| Compound | Symmetry | Case | Theory | Density of electronic states g(E) within roughly 0.4 eV on either side of the Fermi level [states/eV per atom] |
|---|---|---|---|---|
| MoVS3Se | P1 | Sb on the Mo site (Sb_{Mo}) (next to 4 S and 2 Se), 1/4 substitution | r2SCAN meta-GGA | 0.502 |